Q: What does PET-MAD-S 1.6 (machine-learned potential) give for tetragonal BeMgSnSiP4 in I-4?
A: The shear modulus (Hill average) is 39.51 GPa, the Young's modulus (Hill average) is 100.3 GPa, the elastic constant C11 is 103.2 GPa, the elastic constant C12 is 54.03 GPa, the elastic constant C13 is 54.09 GPa and the elastic constant C33 is 122.9 GPa.

Q: What does PBEsol give for Pb2CdS2Se in Cm?
A: The shear modulus (Hill average) is 19.80 GPa, the Young's modulus (Hill average) is 51.01 GPa, the Poisson's ratio (Hill average) is 0.288, the longitudinal speed of sound in a polycrystal is 3.032 km/s and the transverse speed of sound in a polycrystal is 1.654 km/s.

Task: estimate the PET-OMat-S (machine-learned potential) result for Sc2Au3Ag in P4mm.
Answer: shear modulus (Hill average) 45.96 GPa, Young's modulus (Hill average) 120.8 GPa, elastic constant C11 133.7 GPa, elastic constant C12 97.45 GPa, elastic constant C13 77.51 GPa and elastic constant C33 208.4 GPa

Task: estimate the MACE-MPA-0 (machine-learned potential) result for rhombohedral NaAgN2O6 in R-3.
Answer: shear modulus (Hill average) 9.69 GPa, Young's modulus (Hill average) 25.94 GPa, highest zone-centre vibration of the computed cell 1294 cm⁻¹, energy of mixing from NaNO3 and AgNO3 in the R-3c structure -0.636 meV/atom, Poisson's ratio (Hill average) 0.338 and longitudinal speed of sound in a polycrystal 3.580 km/s